Computed values

When the adsorbed product of the step O-V(NMe2)3* + H2O → O-V(NMe2)2(OH)* + HNMe2 (earlier: V(NMe2)4 binds at O-H and loses NMe2 as HNMe2) on hydroxylated α-cristobalite SiO2(101) (single silanols, 4.9 OH/nm²) (coverage 0.61 × 10¹⁴ cm⁻²) is calculated with r2SCAN on r2SCAN+rVV10 geometries (remark: the product may have lower forms), the shift of the vacuum level by the adsorbate (relative to the adsorbate-free surface) is -0.92 eV.